When tetragonal Ir₅Ru [P4/mmm, no. 123] is calculated with DFT-HSE06, the computed bandgap is 0.00 eV.
We ran WC on Ti4IrAu [P4/mmm] (remark: doubtful: it includes the strain energy of another functional's geometry) and found that its heat of formation is -0.53 eV atom⁻¹.
We ran DFT-r2SCAN on CaLa2Ir [R3m] and found that its average volume per atom is 37.9 Å³ per atom.
We ran DFT-PBEsol on rhombohedral ordered In₀.₂Ga₀.₈P₀.₆Sb₀.₄ [R3m, no. 160] ((0001) biaxial strain, ε = -1.5%) and found that its strain energy is 4.959 meV per atom and its mean biaxial stress (tension positive) is -2.211 GPa.
We ran HISS on orthorhombic PdPtAg₂ [F222, no. 22] and found that its DOS near E_F (about ±0.4 eV) is 0.304 states/eV per atom and its formation energy referenced to the I41/amd phases of PdAg and PtAg is 10.77 meV per atom.
When tetragonal Li₂SiN₂ [I4/mmm, no. 139] (at the lattice parameters of Li₂CN₂) is calculated with B3PW91, the computed bandgap is 1.89 eV.
We ran PBEsol+SOC on tetragonal TaAu₃ [P4/mmm, no. 123] and found that its average volume per atom is 16.9 Å³ per atom.
We ran DFT-r2SCAN on monoclinic Ga₂AlP₂As [Cm, no. 8] and found that its avg. distance from Ga to its 4 NNs is 2.398 Å.